Calculated properties

Calculations on ZrNiCuSi<sub>2</sub> (space group I-4m2) with r2SCAN+rVV10 yield an atomic volume of 13.8 A^3/atom.